| compound | system | theory | remark | average out-of-plane polar displacement of cations relative to anions in the bulk [Å] |
|---|---|---|---|---|
| a shorted capacitor of wurtzite Al0.75Y0.25N (0001) between W(110) electrodes | 8 cation planes thick, ordered alloy with zigzag chains of the rarer cation, bcc W strained to fit the film, single domain | r2SCAN+rVV10 | not checked against measurements | 0.57 |
| shorted thin-film capacitor of wurtzite-structured Al0.67Sc0.33N(0001) with Ti-terminated TiN(111) as top and bottom electrodes | 8 cation planes, ordered alloy, zigzag minority-cation chains, rock-salt TiN matched to film, abrupt, single domain, Nb-for-metal swap in the first electrode plane at the top interface, polarized away from the top interface | r2SCAN+rVV10 | not checked against measurements | 0.50 |